low-density non-crystalline InGaZnO4 (mass density 5.53 g/cm³), O atom (bonded to 2 In and 1 Zn at 1.97 to 2.09 Å), sample 1, generated by quenching, no defect introduced / DFT (r2SCAN) (remark: such values missed their lab check; a learned potential made the glass) / quadrupole coupling C_Q of ¹⁷O: 4.22 MHz / field-gradient asymmetry η: 0.88